At the transition-state theory on r²SCAN+rVV10 with PBEsol's prefactor level, the isolated Sb adatom on Pd(111) at an A step (square microfacet) (remark: this method missed its lab check on barriers; the slab's magnetism may be an artefact) shows a hop-over (roll-over) step-descent rate per path at 25 °C of 0.0038 s⁻¹, a hop-over (roll-over) step-descent rate per path at 100 °C of 3.6 s⁻¹, a hop-over (roll-over) step-descent rate per path at 250 °C of 8600 s⁻¹ and a hop-over (roll-over) step-descent rate per path at 400 °C of 650000 s⁻¹.

According to r2SCAN, a Zn atom (bonded to 4 O; 3.79 Å from the defect) at an O vacancy (charge +2; the missing O was bonded to 1 In and 2 Zn; nearest metals In at 2.1 Å, Zn at 2.3 Å, Zn at 2.4 Å, Zn at 3.1 Å and Zn at 3.1 Å) in a-InZnO (In:Zn = 1:5) (remark: such values missed their lab check; a learned potential made the glass) has a ⁶⁷Zn quadrupolar coupling constant C_Q of 33.5 MHz and an asymmetry parameter η of the electric field gradient tensor of 0.12.

At the HSE06 level, a-In-W-O (In:W = 14:1) containing an H_i defect (mean over samples) (remark: a learned potential made the glass; not checked against measurements; the RPA puts such levels lower in energy; single trapped electrons weren't searched, and may be lower in hybrids) shows a conduction band minimum minus the (+1/-1) transition level from the lowest formation energy over sites in each charge state (only the hydride included for -1) of -1.20 eV.

At the r2SCAN level, a silicon dangling bond back-bonded to three N atoms with an F atom added, near the interface of Si<sub>3</sub>N<sub>4</sub> on GaN(1-100) (4.5 Å deep in a-Si<sub>3</sub>N<sub>4</sub>, measured from interface 1) (remark: one site in one model; the site was built around H, so may be tight; a lower structure may be missing; not checked against measurements) shows an energy gain on capture of a free F atom (positive if bound) without change of the charge state 0 of 6.27 eV, a F binding energy E<sub>b</sub> (free-atom reference, E<sub>F</sub> at the GaN VBM, positive = bound) of 3.80 eV, an energy cost of removing the bound F as a free atom with E<sub>F</sub> at mid-gap of GaN of 4.98 eV and a binding energy relative to an isolated F atom with the Fermi level at the conduction band minimum of GaN (positive = bound) of 6.16 eV.

At the HSE06-D3(BJ)//r²SCAN+rVV10 level, the reaction O-H* + O-Zn(OH)* → (O)2Zn* + H2O (condensation; following O-H* + ZnMe2 → O-ZnMe* + CH4 and then O-ZnMe* + H2O → O-Zn(OH)* + CH4; the grafted Zn is bonded to one O and two OH of the surface) on hydroxylated α-Al<sub>2</sub>O<sub>3</sub>(0001) surface bearing 15.3 bridging OH per nm² (slab area 1.37 nm² per cell) (remark: not checked against measurements) shows an activation energy E<sub>a</sub> of 1.14 eV and a backward activation energy from the adsorbed product complex of 0.13 eV.

At the RPBE//rev-vdW-DF2 level, SiH<sub>3</sub>CH<sub>3</sub> on the Si-terminated (110) surface of Mo<sub>3</sub>Si precovered with 8.9 Cl/nm² (cell cross-section 1.35 nm^2) (remark: the same calculation in rev-vdW-DF2 missed its lab check on clean surfaces; it binds differently on the clean surface) shows a ΔE<sub>ads</sub> relative to the clean surface (positive = weaker adsorption) of 0.81 eV.

According to PBEsol on HSE06 geometries, a boron–hafnium defect pair (B<sub>Si</sub>–Hf<sub>Si</sub>) in low quartz (SiO<sub>2</sub>) (charge 0, spin 1/2, about C1 symmetry, nucleus: Hf with 4 O at 1.90 to 2.03 Å, part of the defect, 2.03 Å from the atom with the most spin) has a net unpaired spin inside the atomic Voronoi polyhedron of 0.006 electrons.

At the PBEsol level, zinc blende ZnS doped with 4.17% Ca on the cation sites (σ = 0, single SQS configuration, Zn<sub>46</sub>Ca<sub>2</sub>S<sub>48</sub>) (remark: not checked against measurements) shows a unit-cell dimension a of 5.391 Å.

At the r2SCAN level, a nitrogen–vacancy defect pair (N<sub>O</sub>–V<sub>Y</sub>) in cubic Y<sub>2</sub>O<sub>3</sub> (Ia-3) (charge -3, C1 symmetry, local vibrational mode: the only one found about its light atoms) (remark: may lie within the host's longitudinal optical band) shows a fractional contribution of the defect's nitrogen atom to the kinetic energy of the mode of 0.48, a mode KE fraction on one nearby O of 0.07, a mode KE fraction on one Y (2.22 Å from defect N) of 0.02 and an angle between ⟨110⟩ and the displacement of the defect N atom of 9 °.

At the r²SCAN ΔSCF level, a carbon–gallium defect pair (C<sub>O</sub>–Ga<sub>Zr</sub>) in baddeleyite (ZrO<sub>2</sub>) (charge +3, on the O site with 3 Zr at 2.05 to 2.16 Å, atom: O with 1 C at 1.28 Å and 2 Zr at 2.17 to 2.43 Å, 1.3 Å from the defect) (remark: such values missed their lab check) shows an O 1s binding energy shift with respect to the corresponding site in the pristine bulk of 3.41 eV, an O 1s binding energy minus its site-averaged value in the defect-free lattice of 3.19 eV, an O 1s BE shift due to initial-state effects, relative to the same lattice site in the pristine bulk of 2.79 eV and a ΔE<sub>B</sub>(O 1s) due to final-state effects (vs. the same site in the pristine host) of 0.62 eV.

According to HSE06, a Si vacancy near the interface of pseudomorphic Si on Si0.75Ge0.25(001) (7.4 Å into the Si from interface 1, at a site bonded to 4 Si) (remark: one site in one model) has a net spin moment, q = +1 of 1 μ_B, a shortest Si-Si distance across the vacancy in charge state +1 of 3.73 Å and a highest Hirshfeld atomic spin density, on Si, q = +1 of 0.39 μ_B.

According to rev-vdW-DF2, CH<sub>3</sub>CHCH<sub>2</sub>N(CH<sub>3</sub>)CH<sub>3</sub>* dissociation to CH<sub>3</sub>CHCHN(CH<sub>3</sub>)CH<sub>3</sub>* and H* on NiSi(010) with mixed Ni/Si termination (indexed with b < a < c) (remark: this method missed its lab check; a much lower path may exist) has an activation energy (E<sub>a</sub>) relative to the adsorbed reactant state of 1.24 eV.